Simulation summary

| Compound | Symmetry | Case | Theory | Remark | Result |
|---|---|---|---|---|---|
| HgGaI | P3m1 | - | LDA | - | calculated electronic band gap 0.19 eV |
| chalcopyrite CuGaSe2 | I-42d | +1% biaxial strain in the (100) plane, other dimensions held | HSE06 | - | average nearest-neighbor distance ⟨d<sub>NN</sub>⟩ 2.446 angstrom; shortest Ga–neighbor distance in the first coordination shell 2.442 angstrom; maximum first-shell Ga–neighbour separation r<sub>max</sub> 2.443 angstrom |
| La<sub>2</sub>Se<sub>3</sub>S | Imm2 | - | MN12-L | doubtful | directionally averaged hole effective mass (harmonic mean) 0.558 m₀ |
| Sc<sub>2</sub>PBi | P6<sub>3</sub>/mmc | pressurized to 1.5 GPa | HSE06 | - | calculated electronic band gap 0.00 eV |